Within r²SCAN, ZrZnAl2 [P4/mmm] is found to have a unit-cell parameter a of 4.077 Å, a unit-cell parameter c of 4.020 Å, a ρ of 5.232 g/cm^3 and a mean nearest-neighbour (NN) spacing of 2.863 Å.